Simulation summary

At the r²SCAN level, Tc5Co6Al in Cmmm shows a maximum atomic magnetic moment μ_max of 1.87 μB, a saturation magnetization of 1.21 T, an absolute DOS spin polarization at E_F of 20 % and an energy of the lowest non-ferromagnetic order relative to the ferromagnetic state of 19 meV per magnetic atom.

At the r²SCAN level, Bi16FeSn15O56 in No. 2 (remark: the magnetic order is undecided) shows a maximum atomic magnetic moment μ_max of 3.18 μB and a saturation magnetization of 0.04 T.